Calculated properties

Calculations on Sc(V) in A15 V₃Au (substituted fraction x = 1/24) with r2SCAN yield a substitution energy of -0.1 eV.
With PET-OMat-S (machine-learned potential), we obtain for Ca₄SnP(101) surface [P4/mmm] (film thickness 8.2 Å) a surface energy of 0.4 J/m2.
With LDA, we obtain for a (101̄0)-oriented slab of Mg₂Ir₃Sb (around 8 Å in thickness, indices relative to the ordered structure's axes, outermost Mg exchanged for In) a work function of 4.8 eV.
With HSE06, we obtain for SnGe₃S₂Te₂ [Pm] a calculated widest gap near the Fermi level of 0.416 eV and a calculated gap between filled and empty levels of 0.416 eV.